crystal  system  method  remark  electronic energy of the doublet relative to the quartet [eV]
gaseous Mo(NCMe)2⁻  quartet, anion of: bis(acetonitrile)molybdenum  PBE0-D3(BJ)//ωB97X-D3(BJ)  -  0.28
gaseous MnCp(CO)(SMe2)⁻  quartet, in loosely held pieces, anion of: carbonyl(cyclopentadienyl)(dimethyl sulfide)manganese  B2GP-PLYP-D3(BJ)//ωB97X-D3(BJ)  a ground state's spin is unsure  -0.24